First-principles data

reaction Si2H6(a) + I(a) → SiH3SiH2(a) + HI(a) on Sc/Si-terminated (010) ScSi (axis setting c < a < b)
functional: RPBE//rev-vdW-DF2
remark: not checked against measurements
surface reaction energy ΔE, each adsorbate in its own cell: 2.09 eV

ZrC (Fm-3m), Bi dissolved, chemical potentials bounded by the elemental phases or spontaneous vacancy formation, competing compounds not considered
functional: DFT (r2SCAN)
remark: this method missed its lab check; this route is in doubt
equilibrium activation energy Q for diffusion via Zr vacancies in the Zr-rich limit, measured from its lowest-energy site: 11.28 eV
equilibrium activation energy for diffusion by the Zr vacancy mechanism, relative to its most stable site (C-rich limit): 8.78 eV

zinc-blende ZnS, Sn atom occupying a Zn lattice site (Sn_Zn), lowest formation energy configuration for each q
functional: hybrid DFT (HSE06)
remark: not checked against measurements
CTL (+2/+1) referenced to the valence band edge, cell volume changed hydrostatically by -1.5%: 1.618 eV
CTL (+2/+1) referenced to the valence band edge, cell volume changed hydrostatically by +1.5%: 1.622 eV
(+2/+1) charge transition level above the VBM at -2% biaxial strain in the (001) plane: 1.559 eV
(+2/+1) charge transition level above the VBM at +2% biaxial strain in the (001) plane: 1.525 eV
CTL (+2/+1) referenced to the valence band edge at -1% strain, uniaxial loading along [110]: 1.574 eV
CTL (+2/+1) referenced to the valence band edge at +1% strain, uniaxial loading along [110]: 1.591 eV

NiAl (Pm-3m), random distribution of Ge on the Al sublattice, defect-to-lattice-site ratio 11.8:100, corresponding to 24% of the aluminum positions
functional: DFT-PBEsol
typical nearest-neighbour Ge–Ge separation: 3.00 Å
typical interatomic distance from germanium to the closest aluminum atom: 2.84 Å
typical interatomic distance from germanium to the closest nickel atom: 2.44 Å
typical nearest-neighbour Al–Al separation: 2.83 Å
typical interatomic distance from aluminum to the closest nickel atom: 2.47 Å
typical nearest-neighbour Ni–Ni separation: 2.82 Å

TMS-functionalized α-cristobalite SiO2(101) with 2.4 O-TMS and 2.4 OH per nm², O atom (in a molecule with no bond to the surface; bonded to C; accepting an H bond from O) of intact adsorbed tBuCOOH, 0.61 nm⁻² coverage
functional: r2SCAN ΔSCF on r2SCAN+rVV10 geometries
remark: its lab check passed, but had no case like this; one of several forms of this termination; at best metastable, as a reacted form is lower
EB(O 1s) (adsorbate-free surface E_vac = 0, calibrated to one experimental line): 536.92 eV
binding energy offset of the oxygen 1s photoemission peak from the substrate's own peak: -0.34 eV
initial-state O 1s chemical shift referenced to the substrate signal: -0.21 eV
final-state component of the O 1s CLS (referenced to the substrate line): -0.13 eV

ZnO, Ru atom occupying a Zn lattice site (Ru_Zn), N↑ − N↓ equivalent to 0 μB at q = +2 and 1 μB at q = +1, higher-lying local minimum at q = +1
functional: DD-r2SCAN
remark: a lower electronic state was found; such values missed their lab check
Franck–Condon shift dFC in charge state +2, from the geometry of charge state +1: 1.23 eV
electron–phonon coupling strength (Huang–Rhys factor) in charge state +2, from the geometry of charge state +1: 27
energy of the effective phonon mode at charge +2, 1D configuration coordinate for the +2/+1 transition: 42 meV
Franck–Condon shift dFC in charge state +1, from the geometry of charge state +2: 1.25 eV
electron–phonon coupling strength (Huang–Rhys factor) in charge state +1, from the geometry of charge state +2: 30
energy of the effective phonon mode at charge +1, 1D configuration coordinate for the +2/+1 transition: 38 meV

pristine cobalt (0001) substrate, F atom (bonded to C; one of 3 alike) of intact adsorbed CF3COOH, 1.19 nm⁻² coverage
functional: RPBE ΔSCF on r2SCAN+rVV10 geometries
remark: not checked against measurements
F 1s BE shift (after adding the work function of the surface without adsorbates, reference: F attached to C in CF3COOH vapor): -2.07 eV

initial complex formed between CoCl2 and N2H4 in the gas phase before the oxidative-addition step that yields Co(NH2)2Cl2, on the quartet potential energy surface
functional: ωB97X-D3(BJ)
ΔS(298 K, 1 bar) relative to separated reactants: -128.8 J/(mol K)
sum of Hirshfeld atomic charges Σq over the fragment from reactant 1: -0.26 e
sum of atomic spin populations over the first reactant: 2.92

a-In2O3, O atom (bonded to 4 In; 3.97 Å from the defect) at an O vacancy (charge +2; the missing O was bonded to 3 In; nearest metals In at 2.2 Å, In at 2.4 Å, In at 2.6 Å, In at 3.0 Å and In at 3.4 Å)
functional: HSE06 on r2SCAN geometries
remark: such values missed their lab check; a learned potential made the glass
oxygen-17 quadrupolar coupling C_Q: 2.11 MHz

substitutional nitrogen (N_O) with additional hydrogen near the a-Al2O3/a-InGa3Zn2O8 heterointerface, in the amorphous InGa3Zn2O8, 0.2 Å away from interface 1
functional: hybrid DFT (HSE06)
remark: one site in one model; the passivant doesn't stay bonded at the defect; its depth differs with its charge; not checked against measurements
H binding energy at fixed charge state q = +1 (free-atom reference, positive = bound): 3.45 eV

ZrO2 with the monoclinic P21/c structure, La acceptors on 6.25% of the cation sublattice, O-site vacancies (1.56%) providing charge compensation, on a (001) polar-phase template at -3% epitaxial strain, in its own energetically favored orientation, one Zr30La2O63 quasirandom configuration
functional: r2SCAN+rVV10
average in-plane stress (positive = tensile, negative = compressive): -12.8 GPa

Al3Sc (Pm-3m), random distribution of Zr on the Sc sublattice, c = 5.8/100 per lattice site, or 23% relative to Sc sites only, static ions, directional average
functional: LDA + Kubo-Greenwood on PBEsol geometries
remark: the extrapolation to zero broadening is over 20% unsure
electrical resistivity in the T → 0 limit: 6.1 μΩ-cm
residual resistivity per unit defect concentration: 1.1 μΩ cm per % of sites